HSE06 on r2SCAN geometries gives an In atom (bonded to 5 O; 3.06 Å from the defect) at an O vacancy holding two H (charge +2; as one H on metal and a hydroxyl; the missing O was bonded to 3 In; nearest metals In at 2.0 Å, In at 2.1 Å, In at 2.3 Å, Zn at 3.1 Å and In at 3.2 Å) in InGaZnO4 with an amorphous structure (remark: such values missed their lab check, which had only other elements; a learned potential made the glass) a quadrupole coupling C_Q of ¹¹⁵In of 308 MHz.